First-principles data

## CaInVF6 (P312), neutral Ca interstitial, 27-atom cell
PBEsol results
maximum atomic displacement in the host lattice: 0.332 Å